Calculated properties

HSE06 hybrid DFT run on beta-Si3N4, Ge on the N site (Ge_{N}), charge -2, spin 1/2, on the N site with 3 Si at a mean 1.74 Å, about Cs symmetry, nucleus: N with 3 Si at 1.72 to 1.76 Å, 3.09 Å from the atom with the most spin (remark: this charge is never the stable one) finished: ¹⁴N principal hyperfine coupling constant (smallest in magnitude) = 27.1 MHz, ¹⁴N principal hyperfine coupling constant (middle by magnitude) = 27.3 MHz, ¹⁴N HFC tensor principal value of greatest magnitude = 32.5 MHz, core-polarization contribution to the ¹⁴N isotropic hyperfine coupling constant = -0.97 MHz